| Compound | Symmetry | Method | Volume per atom [Å³/atom] |
|---|---|---|---|
| trigonal CaLaNi2Pb2 | P-3m1 | HISS | 22.7 |
| orthorhombic Ba3Ga2Ge2 | Immm | PET-OMat-S (machine-learned potential) | 32.0 |